First-principles data

## orthorhombic Na2HgBr2Cl2 [Cmmm]
PET-OMAD-S+D3(BJ) (machine-learned potential) results
remark: doubtful: the cell and its end members may not have kept one structure
energy of mixing from Na2HgBr4 and Na2HgCl4 in the Cmmm structure: -20.00 meV/atom

## orthorhombic Na2HgBrCl3 [Amm2]
HSE06 results
remark: doubtful: it includes the strain energy of another functional's geometry
energy of mixing from Na2HgBr4 and Na2HgCl4 in the Cmmm structure: -6.662 meV/atom